First-principles data

With HSE06 hybrid DFT, we obtain for SrRhGe2Si (I4mm) (remark: doubtful: it includes the strain energy of another functional's geometry) a formation energy of -0.62 eV/atom.

With vdW-DF3-opt2, we obtain for HgCd3S3Se (#6) a formation energy of -0.54 eV/atom.

Calculations on Al2In2PAs3 (#25) with MS1 yield a formation energy of -0.43 eV/atom.

With BEEF-vdW, we obtain for cadmium diphosphide (#33) a formation energy of -0.12 eV/atom.

With r²SCAN+SOC, we obtain for Hf3Zr3AuSn (R3) (remark: doubtful: it includes the strain energy of another functional's geometry) a formation energy of -0.36 eV/atom.

Calculations on Cd4Zn2MgO7 (#44) with MACE-MPA-0 (machine-learned potential) yield a formation energy of -1.48 eV/atom.

Calculations on HgCdMgTe3 (#8) with DFT-LDA yield a formation energy of -0.42 eV/atom.

With AM05, we obtain for VNb4TaC3 (#156) (remark: doubtful: it includes the strain energy of another functional's geometry) a formation energy of -0.53 eV/atom.

Calculations on MnCo2In3 (Cmmm) with r2SCAN meta-GGA yield a formation energy of -0.04 eV/atom.

Calculations on Sn2CdBeSb2As2 (#42) with DFT (PBEsol) yield a formation energy of -0.02 eV/atom.

With r²SCAN-L, we obtain for V2HfC2 (#166) a formation energy of -0.66 eV/atom.

Calculations on Al2GaInSb2As2 (#8) with mBEEF yield a formation energy of -0.34 eV/atom.

Calculations on Sn6Ga2Mn (#189) with HSE06 hybrid DFT (remark: not the ground state) yield a formation energy of 0.14 eV/atom.

Calculations on Al3NP2 (P63mc) with r2SCAN meta-GGA yield a formation energy of -0.74 eV/atom.

Calculations on Al4Rh2Pt (#65) with HSE06 hybrid DFT (remark: doubtful: it includes the strain energy of another functional's geometry) yield a formation energy of -1.16 eV/atom.

Calculations on InCdWF6 (#149) with HSE06 hybrid DFT (remark: doubtful: the cells may be in different spin or electronic states, so their differences needn't come from the stated change) yield a formation energy of -1.96 eV/atom.

Calculations on Zn4IrCu (I4/mmm) with HSE06 hybrid DFT yield a formation energy of -0.28 eV/atom.

With PET-OMat-S (machine-learned potential), we obtain for Ba4AlGaTe8 (Pm) a formation energy of -1.18 eV/atom.

Calculations on ZnMgTe2 (#122) with PET-MAD-S 1.6 (machine-learned potential) yield a formation energy of -0.83 eV/atom.

Calculations on ZnCuBa2Ge2 (#187) with DFT (PBEsol) yield a formation energy of -0.44 eV/atom.

Calculations on InCu2Au2 (#12) with r²SCAN+SOC yield a formation energy of -0.08 eV/atom.

With r²SCAN+rVV10, we obtain for GaTaY (#129) (remark: doubtful: it includes the strain energy of another functional's geometry) a formation energy of -0.45 eV/atom.

Calculations on SnHgCuLiS4 (#82) with DFT (PBEsol) yield a formation energy of -0.55 eV/atom.

Calculations on TaAgS3 (#63) with DFT (PBEsol) yield a formation energy of -0.74 eV/atom.